Calculated properties

RbAlTiO4 (space group P-1, triclinic) by an optimally tuned hybrid (PBE-based) => tuned percentage of short-range HF exchange 26.4 %, Wannier spread Ω of the orbital used for tuning 1.23 Å²
LiPaO3 (space group R-3m, rhombohedral) by r²SCAN+rVV10 => theoretical density 7.72 g/cc, formation energy with respect to competing phases 25 meV per atom, cohesion energy 6.83 eV atom⁻¹
KLiCa2Mn2V4(PO4)6 (space group P1, triclinic) by r²SCAN+U => theoretical density 3.59 g/cc, formation energy with respect to competing phases 25 meV per atom
TaWSe4 (space group P-3m1, trigonal) by r²SCAN+D4, from the Fermi surface => mean intraband plasma frequency 2.98 eV
Pd4Zn3Si (space group Im-3m) by r2SCAN => magnetic moment per atom 0.00 μ_B/atom
TiPd8 (space group I4/mmm) by r2SCAN (remark: −0.23 eV on another face) => r²SCAN ΔE_ads(O) 0.86 eV
CsTi2OTe2 (space group P4/mmm, tetragonal) by r²SCAN+rVV10 => theoretical density 5.48 g/cc, cohesion energy 4.80 eV atom⁻¹, total density of states (TDOS) at EF 0.09 per eV per atom
Cm3TaO7 (space group Ama2, orthorhombic) by r2SCAN => compression modulus 133 GPa